{"compound": "vanadium molybdenum sulfide (V2MoS6)", "space_group": "No. 193", "method": "r²SCAN+rVV10", "average volume per atom [A^3/atom]": 17}
{"compound": "B1 Bi1 Ni1", "space_group": "No. 2", "method": "r²SCAN+rVV10", "density [g/cm³]": 9.31, "decomposition energy (negative if stable) [meV atom⁻¹]": 92, "E_coh per atom [eV atom⁻¹]": 4.67, "density of states at the Fermi level [per eV per atom]": 0.38}